r²SCAN gives interstitial H near the nitrided SiO$_{2}$/4H-SiC(11$\bar{2}$0) interface (2.1 Å into the amorphous SiO2 from interface 1, bonded to 1 N at charge +1, bonded to 1 Si at charge -1, Fermi level at the VBM of 4H-SiC, against H2 molecules) (remark: one site in one model; not checked against measurements) a formation energy of the -1 charge state of 3.31 eV.
HISS gives interstitial H near the interface of HfO2/SiO2 on Si(110) (0.6 Å into the Si from interface 1, the upper (110) face of Si against SiO2, bonded to 1 Si at charge +1, bonded to 1 Si at charge -1, Fermi level at the VBM of Si, against H2 molecules) (remark: one site in one model; not checked against measurements) a formation energy of the +1 charge state of 0.05 eV and a formation energy of the 0 charge state of 1.64 eV.
optB88-vdW//rev-vdW-DF2 predicts that CHOH surface species on a Ni$_{2}$Al$_{3}$(10$\bar{1}$1) slab with aluminum termination (remark: the same calculation in rev-vdW-DF2 missed its lab check) has a reaction energy to form it from the gases CH$_{4}$, H$_{2}$O and H$_{2}$ of 0.90 eV.
RPBE//rev-vdW-DF2 gives CH$_{2}$ adsorbed on the Si-terminated NiSi$_{2}$(111) surface precovered with 15.6 Si atoms/nm² (lateral cell area: 1.15 nm²) (remark: the same calculation in rev-vdW-DF2 missed its lab check on clean surfaces; the surface itself rearranges; an adsorbed state may be short-lived) a formation energy referenced to gas-phase CH$_{4}$ and H$_{2}$ of 1.39 eV and an adsorption energy difference from the bare surface (positive if weaker) of -0.06 eV.
HSE gives interstitial Si near the interface of Si4O5N2 on Si(001) (0.3 Å into the amorphous Si4O5N2 from interface 1, bonded to 1 N + 3 Si at charge +2, bonded to 1 O + 2 Si at charge -2, Fermi level at the VBM of Si, against Si) (remark: one site in one model; includes a wider rearrangement of the stack; a charge may be bound only by the small cell; not checked against measurements) a formation energy of the -1 charge state of 3.23 eV.
r2SCAN+rVV10//rev-vdW-DF2 predicts that CCCC(CF)O adsorbed on θ-CuAl$_{2}$(101) (Al/Cu-terminated) (remark: the same calculation in rev-vdW-DF2 missed its lab check; the surface itself rearranges) has a formation energy ΔE$_{f}$ with respect to gaseous CH$_{4}$, H$_{2}$O, HF and H$_{2}$ of 10.25 eV.
optB88-vdW//rev-vdW-DF2 predicts that NH$_{2}$ on the Si-terminated (10$\bar{1}$2) surface of TaSi$_{2}$ precovered with 7.9 N/nm² (lateral cell area: 1.53 nm²) (remark: the same calculation in rev-vdW-DF2 missed its lab check on clean surfaces; the surface itself rearranges; the search may have missed a lower arrangement of the layer; may include a further rebuilding of the surface) has a formation energy referenced to gas-phase NH$_{3}$ and H$_{2}$ of -1.34 eV and an adsorption energy difference from the bare surface (positive if weaker) of -0.11 eV.
r²SCAN predicts that an N vacancy near the interface of Si3N4 on GaN(1-100) (4.4 Å into the GaN from interface 2, at a site bonded to 4 Ga, Fermi level at the VBM of GaN, against N2 molecules) (remark: one site in one model; not checked against measurements) has a formation energy of the +1 charge state of 1.87 eV, a formation energy of the 0 charge state of 4.21 eV and a formation energy of the -1 charge state of 6.73 eV.
HISS predicts that In_Hf near the a-HfO$_{2}$/a-InGa$_{3}$Zn$_{2}$O$_{8}$ interface (a-HfO$_{2}$ side of interface 2, 0.6 Å in, bonded to 6 O, E$_{F}$ = E$_{VBM}$ of amorphous InGa$_{3}$Zn$_{2}$O$_{8}$, against elemental tetragonal In and hcp Hf) (remark: one site in one model; includes a wider rearrangement of the stack; not converged with the cell's size; a hybrid's energy for a metal is a doubtful reference; not checked against measurements) has a formation energy of the +1 charge state of 5.03 eV.
HSE predicts that an interface-adjacent O vacancy for o-HfO$_{2}$(100) on a-SiO$_{2}$ (0.6 Å into the amorphous SiO2 from interface 1, at a site bonded to 1 Hf + 1 Si, Fermi level at the VBM of orthorhombic HfO2, against O2 molecules) (remark: one site in one model; not checked against measurements) has a formation energy of the +2 charge state of -1.83 eV, a formation energy of the +1 charge state of 2.30 eV, a formation energy of the 0 charge state of 5.07 eV and a formation energy of the -1 charge state of 10.70 eV.
optB88-vdW//rev-vdW-DF2 predicts that SiHI$_{2}$ on the Si-precovered (14.5 atoms nm⁻²), Si-terminated tetragonal WSi$_{2}$(112) surface (lateral cell area: 1.24 nm²) (remark: the same calculation in rev-vdW-DF2 missed its lab check on clean surfaces; an adsorbed state may be short-lived; the search may have missed a lower arrangement of the layer) has a reaction energy to form it from the gases HI, SiH$_{4}$ and H$_{2}$ of -2.83 eV and an adsorption energy difference from the bare surface (positive if weaker) of -0.03 eV.
rev-vdW-DF2 predicts that atomic C adsorbed on Al/Co-terminated CoAl(110) precovered with 6.6 AlCl per nm² (lateral cell area: 0.91 nm²) (remark: this method missed its lab check on clean surfaces) has a formation energy referenced to gas-phase CH$_{4}$ and H$_{2}$ of 1.76 eV and an adsorption energy difference from the bare surface (positive if weaker) of 0.28 eV.
HSE gives H_i in a-Sn-Zn-O (Sn:Zn = 1:1) (5-site average, 2 Zn nearest neighbours, Fermi level at the conduction band minimum, against ½H$_{2}$) (remark: a learned potential made the glass; not checked against measurements) a formation energy of the defect with charge -1 (non-hydride configurations excluded at charge -1) of 1.30 eV.
rev-vdW-DF2 gives Zr(N(CH3)2)Cp adsorbed on Al-terminated D023-ZrAl3(110) (remark: this method missed its lab check) a reaction energy to form it from solid zirconium and gaseous CH$_{4}$, NH$_{3}$ and H$_{2}$ of 4.08 eV.
HISS predicts that interstitial O near the interface of amorphous Al2O3 on bixbyite In2O3(001) (5.0 Å into the amorphous Al2O3 from interface 1, bonded to 2 Al + 1 O at charge 0, bonded to 3 Al at charge -2, Fermi level at the VBM of bixbyite In2O3, against O2 molecules) (remark: one site in one model; its depth differs with its charge; not checked against measurements) has a formation energy of the -1 charge state of 4.10 eV and a formation energy of the -2 charge state of 6.21 eV.
r2SCAN+rVV10//rev-vdW-DF2 gives CH$_{3}$CH$_{2}$O adsorbed on CO-precovered Mo(110) with 10.7 CO per nm² (lateral cell area: 1.12 nm²) (remark: the same calculation in rev-vdW-DF2 missed its lab check on clean surfaces) a reaction energy to form it from the gases CH$_{4}$, H$_{2}$O and H$_{2}$ of 0.58 eV and an adsorption energy difference from the bare surface (positive if weaker) of 0.72 eV.
r²SCAN gives interstitial H near the interface of non-crystalline SiO$_{2}$ on β-Ga$_{2}$O$_{3}$($\bar{2}$01) (1.6 Å into the amorphous SiO2 from interface 2, bonded to 1 O at charge +1, bonded to 1 Ga at charge -1, Fermi level at the VBM of β-Ga2O3, against H2 molecules) (remark: one site in one model; the H stays a proton, with its electrons on the stack's own atoms; not checked against measurements) a formation energy of the 0 charge state of 1.95 eV.
HSE06 (relaxed in HSE06) gives (O$_{2}$)_i in a-InGaO (In:Ga = 1:5) (at a void-edge site hosting molecular O$_{2}$ (S = 1) at q = 0, neither O coordinated to a metal, E$_{F}$ = E$_{C}$, O$_{2}$ gas reference) (remark: a learned potential made the glass; not checked against measurements, and a related check on crystals missed; without dispersion; one site in one model) an energy required to form the defect in charge state 0 of 0.63 eV, an energy required to form the defect in charge state -1 of -0.59 eV and an energy required to form the defect in charge state -2 of -1.28 eV.
HSE06 (relaxed in HSE06) gives H_O (one H on an O site) in amorphous SnO$_{2}$ (site average, E$_{F}$ at the conduction-band edge, referenced to ½O$_{2}$ and ½H$_{2}$) (remark: a learned potential made the glass; not checked against measurements) an energy required to form the defect in charge state +1 of 2.51 eV.
r2SCAN+rVV10//rev-vdW-DF2 gives CH3N(CH2)CH2CH2N adsorbed on Co/Si-terminated CoSi2(110) (remark: the same calculation in rev-vdW-DF2 missed its lab check) a reaction energy to form it from the gases CH$_{4}$, NH$_{3}$ and H$_{2}$ of 3.02 eV.
HISS predicts that O_i near the SiO$_{2}$/Si-strained Si$_{0.5}$Ge$_{0.5}$(001) interface (2.4 Å into the amorphous SiO2 from interface 1, bonded to 2 Si at charge 0, bonded to 2 Si at charge -2, Fermi level at the VBM of Si0.5Ge0.5, against O2 molecules) (remark: one site in one model; includes a wider rearrangement of the stack; not converged with the cell's size; its depth differs with its charge; not checked against measurements) has a formation energy of the -2 charge state of 0.14 eV.
r2SCAN+rVV10//rev-vdW-DF2 predicts that SiHCl2 adsorbed on Si-terminated C54-TiSi2(111) precovered with 3.9 (Cp) per nm² (lateral cell area: 1.82 nm²) (remark: the same calculation in rev-vdW-DF2 missed its lab check on clean surfaces; the layer has a lower arrangement that the search missed) has a reaction energy to form it from the gases HCl, SiH$_{4}$ and H$_{2}$ of -1.41 eV.
HISS gives O interstitial near the amorphous Al$_{2}$O$_{3}$/amorphous InGaZn$_{4}$O$_{7}$ interface (in a-InGaZn$_{4}$O$_{7}$ 5.7 Å from interface 1, nearest neighbours 1 Ga + 2 Zn when q = +1, 3 Ga when q = -2, E$_{F}$ set at the a-InGaZn$_{4}$O$_{7}$ valence-band edge, reference O$_{2}$ molecules) (remark: one site in one model; includes a wider rearrangement of the stack; the defect moves or rebonds away from this site; not converged with the cell's size; its depth differs with its charge; not checked against measurements) a formation energy of the -2 charge state of 5.04 eV.
HISS gives the H interstitial near the amorphous SiO$_{2}$/monolayer MoS$_{2}$ interface (0.4 Å into the monolayer MoS2 from interface 1, bonded to 1 O at charge +1, bonded to 1 S at charge -1, Fermi level at the VBM of monolayer MoS2, against H2 molecules) (remark: one site in one model; includes a wider rearrangement of the stack; its depth differs with its charge; not checked against measurements) a formation energy of the +1 charge state of -0.26 eV.